Calculated properties

compound  symmetry  system  functional  density of states within about 0.4 eV of the Fermi energy [states/eV per atom]
CsCl-type MgRh  Pm-3m  neutral Rh vacancy, 32-atom cell  GGA-PBE  0.690